| formula | symmetry | system | method | remark | result |
|---|---|---|---|---|---|
| w-AlN:Cr with Cr at 16.7% of cation sites | - | σ = 0, single SQS configuration, Al40Cr8N48 | HSE06 | - | basal-plane static dielectric constant at fixed strain 9.54; κ33 (static, fixed strain) 10.61 |
| adsorbate-free Ir(111) | - | C atom (bonded to 3 F and C; C-F 1.34 to 1.35 Å, C-C 1.53 Å) of intact adsorbed hexafluoroacetylacetone (enol), θ = 0.98 nm⁻² | PBEsol ΔSCF on r²SCAN+rVV10 geometries | not checked against measurements | core-level C 1s binding-energy shift (relative to C bonded to 3 F and C in gaseous Hhfac, 1.32, 1.34, 1.35 and 1.54 Å from its heavy neighbours, after adding the adsorbate-free surface's work function) -2.13 eV |
| adsorbate-free Ru(0001) | - | N atom (in C2H6N; bonded to 2 C, and to Ru of the surface) of reacted W(NtBu)2(NMe2)2 (split into C10H24N3W (on Ru) and C2H6N (on Ru)), θ = 0.63 nm⁻² | RPBE ΔSCF on r²SCAN+rVV10 geometries | its lab check passed, but had no case like this; other products may be lower | N 1s core-electron binding energy (CEBE) from EF on a scale anchored to one measured line 397.47 eV |
| clean tungsten (110) surface | - | HfCl4 adsorbed on a full inhibitor layer of hexanethiol (bound by HexSH → C6H13S* + ½ H2; 6.1 per nm²), A = 1.48 nm², P = 10 Pa | transition-state theory on rev-vdW-DF2//r²SCAN+rVV10 | not checked against measurements; with estimated vibrations | log10 of the equilibrium site occupancy (fraction of sites) by the intact molecule at 250 °C, neglecting reactions -11.6 |
| SiMe3Cl adsorbed on amorphous SiO2 with 4.1 Si-CH3 per nm² | - | molecular adsorption, coverage 0.69 nm⁻² | ωB97M-V//r²SCAN+rVV10 | not checked against measurements; one small patch, and a learned potential made the glass | adsorption energy E_ads (negative = exothermic) -0.50 eV |
| gaseous NbOF2 | - | name: difluorooxoniobium | ωB97X-D3(BJ) | - | harmonic frequency 1 of 6 (lowest to highest) 70 1/cm; harmonic frequency 2 of 6 (lowest to highest) 175 1/cm; harmonic frequency 3 of 6 (lowest to highest) 259 1/cm; harmonic frequency 4 of 6 (lowest to highest) 652 1/cm; harmonic frequency 5 of 6 (lowest to highest) 702 1/cm; harmonic frequency 6 of 6 (lowest to highest) 1066 1/cm |
| fluorite-type platinum dialuminide | - | (111)-oriented single crystal, current direction [10-1], completely diffuse boundary scattering at the surfaces | r²SCAN + a Boltzmann size-effect model | not checked against measurements; its bulk resistivity comes from a calculation that missed its lab check | resistivity at 295 K for a film thickness of 5 nm 15.3 μΩ·cm; resistivity at 295 K for a film thickness of 10 nm 11.0 μΩ·cm; resistivity at 295 K for a film thickness of 20 nm 8.73 μΩ·cm |
| NO on H-terminated Si(111), all top-layer Si dangling bonds capped by H | - | coverage 0.87 per nm², reacted: its N on 2 Si, inserted into a surface bond, and in the surface 1 Si-Si bond opened | r²SCAN+rVV10 | not checked against measurements; other products may be lower | reactive adsorption energy relative to the gas-phase molecule (negative = exothermic) -0.45 eV |
| HfZrO4 | Pc | vacancy of O next to a vacancy of O, polar orthorhombic phase, Hf and Zr in alternate (001) planes, charge -1, spin 1/2, on the O site with 2 Hf and 2 Zr at a mean 2.19 Å and the O site with 2 Hf and 2 Zr at a mean 2.19 Å, about C1 symmetry, nucleus: O with 2 Hf at 2.04 to 2.13 Å and 1 Zr at 2.16 Å, 3.22 Å from the atom with the most spin | HSE06 | this charge is never the stable one | spin-up minus spin-down p occupation in the atom's PAW sphere 0.007 electrons |
| interstitial hydrogen in amorphous indium gallium oxide (In:Ga = 1:1) | - | - | r2SCAN | a learned potential made the glass; not checked against measurements | σ_sites of the minimum single-hop proton hopping barrier to another O, q = +1 0.29 eV |
| the reaction CNH2* → NH2* + C* on Mo(111) | - | - | r²SCAN+rVV10//rev-vdW-DF2 | not checked against measurements | ΔEr (each adsorbed species calculated separately) -0.70 eV |
| a-HfO2/a-In3GaZn2O8 interface with a nearby oxygen vacancy | - | layer: amorphous HfO2, distance from interface 1: 2.0 Å, bonded atoms: 2 Hf + 1 Zn | TASK | one site in one model; a metastable level in HSE06; the carrier is trapped on other atoms nearby; not converged with the cell's size; the same calculation in HSE06 missed its lab check | E(+1/0) − EV, with EV of amorphous In3GaZn2O8 1.81 eV |
| amorphous In-Ga-Zn-O (In:Ga:Zn = 2:1:2) | - | Zn atom (bonded to 3 O; to 4 O without the defect; 1.64 Å from the defect) at an O vacancy (charge 0; the missing O was bonded to 1 In, 1 Ga and 1 Zn; nearest metals Ga at 1.6 Å, Zn at 1.6 Å, In at 2.0 Å, In at 3.5 Å and Ga at 3.6 Å) | r2SCAN | not checked against measurements; a learned potential made the glass; with the core hole its sign may differ | Zn 1s BE shift (initial state only) vs. mean Zn BE of the defect-free film 0.77 eV; initial-state zinc 1s core-electron binding energy minus that of the same atom without the defect 1.10 eV |
| zinc-blende AlAs | F-43m | Na on Al's site | r2SCAN | this charge state isn't settled | net atomic charge of Na from Bader analysis, defect charge state 0 0.81 e |
| bare Cu(111) | - | reaction [Cl]* + Ru(EtCp)2 → EtCp* + [Cl]Ru(EtCp) (Ru(EtCp)2 = bis(ethylcyclopentadienyl)ruthenium) at a full inhibitor layer of trichloro(propyl)silane (bound by Si(nPr)Cl3 → SiC3H7Cl2* + Cl*; 2.0 per nm²), 1.48 nm² cell | optB88-vdW//r²SCAN+rVV10 | not checked against measurements | reaction energy from the separated reactants to the separated products 2.45 eV |
| gaseous Mo(O)EtCl | - | name: chloro(ethyl)oxomolybdenum | PBE0-D3(BJ)//ωB97X-D3(BJ) | a ground state's spin is unsure | E(triplet) − E(singlet) -0.09 eV |